Cd1 In4 O8 Zn1 (F-43m, cubic), at 20 GPa
functional: PET-MAD-S 1.6 (machine-learned potential)
mean atomic volume: 12 Å³/atom

MnPdCo2Ni4 (Pmm2)
functional: GGA-PBEsol
mean atomic volume: 11 Å³/atom

Ce2 O6 Zr1 (P-3m1, trigonal), -0.8% biaxial strain in the (0001) plane
functional: GGA-PBE
mean atomic volume: 13 Å³/atom

SrCaZrTiO6 (P-42c)
functional: rigid-ion Morse (force field)
mean atomic volume: 13 Å³/atom

BiTeCl (bismuth tellurium chloride), isolated sheet
functional: rSCAN
ionisation energy: 6.3 eV

Cr1 F7 Na2 Pd1 (Imma, orthorhombic)
functional: r²SCAN
largest local magnetic moment (spin contribution): 2.840 μ_B

Au1 Pd1 (R-3m, rhombohedral), +1% biaxial strain in the (0001) plane
functional: GGA-PBEsol
length of lattice vector a: 2.846 angstrom
c: 13.59 angstrom
mass per unit volume: 15.86 g cm⁻³
average nearest-neighbour interatomic distance: 2.798 angstrom
minimum first-shell distance around Au: 2.798 angstrom
largest Au–ligand distance in the first coordination shell: 2.846 angstrom

In1 Se4 Ta4 Te4 (F-43m, cubic)
functional: GGA-PBE
E_f: -0.5 eV atom⁻¹

ordered Sn0.125Ge0.75Si0.125 (P3m1, trigonal), -1.5% uniaxial strain along [0001]
functional: GGA-PBE
computed band-gap energy: 0.0 eV

PdTe2 (palladium ditelluride) (P-3m1, trigonal), +1% uniaxial strain along [1-100]
functional: MACE-MPA-0 (machine-learned potential)
min. optical phonon freq. at Γ (imag. as negative): 61.67 cm⁻¹

Nb1 Si4 Ti1 Zr2 (Pmmm, orthorhombic)
functional: PET-OMAD-S (machine-learned potential)
remark: without LO-TO splitting
highest phonon wavenumber at q = 0 (without LO–TO splitting): 367 cm⁻¹

wurtzite aluminium arsenide (P6_3mc, hexagonal), -3% biaxial strain in the (10-10) plane, other dimensions held
functional: AM05
strain energy Es: 23.29 meV/atom
mean in-plane stress σ∥ (positive = tensile): -5.684 GPa